Simulation summary

Q: What does HSE06 give for substitutional Ag on the Rh site in MgRh2NiC [No. 123] (1 in 12)?
A: The energy of substitution is 2.39 eV.

Task: estimate the r²SCAN+rVV10 result for substitutional Cu on the Ga site in V2GaC [No. 194] (1 in 8).
Answer: energy of substitution 1.06 eV

Q: What does r²SCAN give for substitutional Au on the Zn site in Cu7Zn [No. 225] (1 in 4) (remark: doubtful)?
A: The energy of substitution is 0.21 eV.

Q: What does PBEsol give for substitutional Sn on the Si site in monoclinic Cu2SiS3 [No. 9] (1 in 6)?
A: The energy of substitution is 0.94 eV.

Task: estimate the SG4 result for a substitutional Be atom in α-Sn [No. 227] (1 in 32) (remark: doubtful: it includes the strain energy of another functional's geometry).
Answer: energy of substitution 0.95 eV

Task: estimate the r²SCAN result for Si substituting for Sb in Ti3Sb [I4/mmm] (1 in 9).
Answer: energy of substitution -0.16 eV

Task: estimate the PET-OMat-S (machine-learned potential) result for Re substituting for Mo in β-MoB2 [R-3m] (1 in 8).
Answer: energy of substitution 0.85 eV

Task: estimate the r²SCAN result for substitutional I on the Te site in Pb2SnSe2Te [No. 164] (1 in 4).
Answer: energy of substitution 0.22 eV

Task: estimate the HSE06 result for Si substituting for Ga in In2GaAs2Sb [P-3m1] (1 in 4).
Answer: energy of substitution 0.61 eV

Q: What does PBEsol give for substitutional Al on the Ni site (next to 4 Ir and 8 Ni) in IrRhNi2 [No. 99] (1 in 16)?
A: The energy of substitution is -1.67 eV.

Q: What does LDA give for substitutional Mg on the Cd site in CdZn3O4 [No. 31] (1 in 4) (remark: doubtful: it includes the strain energy of another functional's geometry)?
A: The energy of substitution is -3.47 eV.

Task: estimate the HSE06 result for Ni substituting for Pd in BaPd2Al3 [P6/mmm] (1 in 12).
Answer: energy of substitution 1.15 eV